{"compound": "orthorhombic CH3N2ORb", "space_group": "Pbca", "method": "r2SCAN+rVV10", "Rb 4p orbital occupancy per atom": 6.0, "barycentre of the filled part of the Rb 4p band referenced to the valence band edge E_v [eV]": -9.25, "C 2p orbital occupancy per atom": 1.7, "barycentre of the filled part of the C 2p band referenced to the valence band edge E_v [eV]": -5.57, "O 2p orbital occupancy per atom": 4.8, "barycentre of the filled part of the O 2p band referenced to the valence band edge E_v [eV]": -2.58}
{"compound": "monoclinic FeTlSe2", "space_group": "C2/m", "method": "r2SCAN+rVV10", "Tl 6s orbital occupancy per atom": 1.9, "barycentre of the filled part of the Tl 6s band referenced to the valence band edge E_v [eV]": -4.72, "Tl 6p orbital occupancy per atom": 1.0, "Fe 3d orbital occupancy per atom": 6.3, "barycentre of the filled part of the Fe 3d band referenced to the valence band edge E_v [eV]": -3.55, "Se 4p orbital occupancy per atom": 4.6}
{"compound": "hexagonal Au2Pd3La", "space_group": "P6/mmm", "method": "r²SCAN", "La 5d orbital occupancy per atom": 1.9, "mean energy of the filled lanthanum 5d states measured from the Fermi level [eV]": -3.26, "La 4f orbital occupancy per atom": 0.2, "mean energy of the filled lanthanum 4f states measured from the Fermi level [eV]": -2.50, "Pd 4d orbital occupancy per atom": 9.4, "mean energy of the filled palladium 4d states measured from the Fermi level [eV]": -2.53}
{"compound": "orthorhombic GaPtPd", "space_group": "Pnma", "method": "r²SCAN", "Pd 4d orbital occupancy per atom": 9.3, "mean energy of the filled palladium 4d states measured from the Fermi level [eV]": -3.23, "Pt 5d orbital occupancy per atom": 9.0, "mean energy of the filled platinum 5d states measured from the Fermi level [eV]": -3.37, "Ga 4s orbital occupancy per atom": 1.1, "mean energy of the filled gallium 4s states measured from the Fermi level [eV]": -7.41}